Calculated properties

crystal & space group & case & theory & remark & electron effective mass m* [m_0] \\
\hline
Rb$_{2}$BiNbO$_{6}$ & Fm$\bar{3}$m & - & r²SCAN & - & 0.24 \\
ScAlN$_{2}$ & Cm & - & GGA-PBEsol & - & 1.05 \\
Mo$_{4}$S$_{7}$Se & P3m1 & at p = 3 GPa & GFN1-xTB (tight binding) & doubtful: it relaxed to a cell whose proportions differ from the given one's by over 8% & 0.84 \\
Zn3SeTe2 & Imm2 & - & LDA & - & 0.08 \\